Computed values

- bare Ru(0001), reaction [C2H3O2]* + Ru(dmbd)(CO)3 → [C2H3O2]Ru(dmbd)(CO)2* + CO (Ru(dmbd)(CO)3 = tricarbonyl(2,3-dimethylbutadiene)ruthenium) at a full inhibitor layer of acetic acid (bound by AcOH → C2H3O2* + ½ H2; 7.6 per nm²), less one molecule per cell,, 1.57 nm² cell, gas at 10 Pa: transition-state theory on r2SCAN+rVV10 (remark: not checked against measurements; from a constrained structure, not a true saddle; the true top may be higher; with estimated vibrations) log10 of net reaction events per site per second at 150 °C, disregarding competing reactions -28.2, log10 of net reaction events per site per second at 250 °C, disregarding competing reactions -23.4, log10 of net reaction events per site per second at 350 °C, disregarding competing reactions -20.1
- amorphous SiO2 with 4.1 OH per nm², reaction O-H* + TiCl4 → O-TiCl3* + HCl at a full inhibitor layer of acetic acid (bound by AcOH + OH* → C2H3O2* + H2O; 3.4 per nm²), less one molecule per cell,, 1.45 nm² cell, gas at 10 Pa: transition-state theory on rev-vdW-DF2//r2SCAN+rVV10 (remark: not checked against measurements; one patch of a glass that a learned potential made; the slab has a lower form; with estimated vibrations) log10 of net reaction events per site per second at 150 °C, disregarding competing reactions -2.0, log10 of net reaction events per site per second at 250 °C, disregarding competing reactions -1.6, log10 of net reaction events per site per second at 350 °C, disregarding competing reactions -1.3
- amorphous Si3N4 with 4.3 NH2 and 4.3 NH per nm², reaction [C5H7O2]* + Mo(NtBu)2(NMe2)2 → NMe2* + [C5H7O2]Mo(NtBu)2(NMe2) (Mo(NtBu)2(NMe2)2 = bis(tert-butylimido)bis(dimethylamido)molybdenum) at a full inhibitor layer of acetylacetone (enol) (bound by Hacac + NH2* → C5H7O2* + NH3; 3.4 per nm²), 1.16 nm² cell, gas at 10 Pa: transition-state theory on optB88-vdW//r2SCAN+rVV10 (remark: not checked against measurements; crowded by its periodic images; from a constrained structure, not a true saddle; its edge-sharing tetrahedra may be unusually reactive; one patch of a glass that a learned potential made; the final products' energy is unknown; the slab has a lower form; with estimated vibrations) log10 of net reaction events per site per second at 150 °C, disregarding competing reactions -59.4, log10 of net reaction events per site per second at 250 °C, disregarding competing reactions -49.0, log10 of net reaction events per site per second at 350 °C, disregarding competing reactions -42.0
- amorphous HfO2 with 6.7 OH per nm², reaction O-H* + HfCp(NMe2)3 → O-Hf(C5H5)(NMe2)2* + HNMe2 (HfCp(NMe2)3 = (cyclopentadienyl)tris(dimethylamido)hafnium) at a full inhibitor layer of trimethoxy(propyl)silane (bound by Si(nPr)(OMe)3 + H* → SiC5H13O2* + CH4O; 2.5 per nm²), less one molecule per cell,, 1.19 nm² cell, gas at 10 Pa: transition-state theory on HSE06-D3(BJ)//r2SCAN+rVV10 (remark: not checked against measurements; one patch of a glass that a learned potential made; with estimated vibrations) log10 of net reaction events per site per second at 150 °C, disregarding competing reactions -12.0, log10 of net reaction events per site per second at 250 °C, disregarding competing reactions -10.8, log10 of net reaction events per site per second at 350 °C, disregarding competing reactions -9.9
- amorphous Al2O3 with 7.2 OH per nm², carrying the product of Mo(cht)(CO)3 → Mo(cht)(CO)2* + CO, reaction Mo(cht)(CO)2* + H2 → Mo(cht)(CO)2(H2) (which leaves the surface), surface cell area 1.11 nm², p = 10 Pa: transition-state theory on ωB97M-V//r2SCAN+rVV10 (remark: not checked against measurements; one patch of a glass that a learned potential made; the slab has a lower form) log10 of net reaction events per site per second at 150 °C, disregarding competing reactions -6.8, log10 of net reaction events per site per second at 250 °C, disregarding competing reactions -4.2, log10 of net reaction events per site per second at 350 °C, disregarding competing reactions -2.8, log10 of net reaction events per site per second at 450 °C, disregarding competing reactions -1.9